formula & functional & O-H bond length in the transition state (breaking bond) [Å] & rigid-slab imaginary frequency at the first-order saddle point, given as a positive number [cm⁻¹] & net atomic Bader charges summed over the adsorbate in the transition state [e] & ZPE correction to E$_a$,fwd [eV] \\
\hline
the reaction CHOH* → HCO* + H* on Ir(100) & rev-vdW-DF2 & 1.38 & 973 & 0.04 & -0.17 \\